Calculated properties

Compound & Symmetry & Method & Shear modulus [GPa] & Elastic modulus [GPa] \\
\hline
KCa14B5N15 & P4/m & r²SCAN & 24 & 67 \\
BaRu₄Sb₁₂ & Im3̄, No. 204 & r²SCAN & 57 & 143 \\
Ti₁₇Ru₃₁Ge₁₆ & I4̄3m, No. 217 & r²SCAN & 127 & 324 \\
CuCo₅Au₆O₁₂ & P3̄1m, No. 162 & r²SCAN+U & 69 & 187 \\
Li2Ni23O24 & P2/m & r²SCAN & 88 & 231 \\
Ba₃As₂Se₆ & R3c, No. 161 & r²SCAN+rVV10 & 16 & 40 \\
KLi₉Ba₁₇Sc₉Si₁₈ & Pmm2, No. 25 & r²SCAN+rVV10 & 20 & 52 \\
ZrMnZn₄ & F4̄3m, No. 216 & r²SCAN & 62 & 153 \\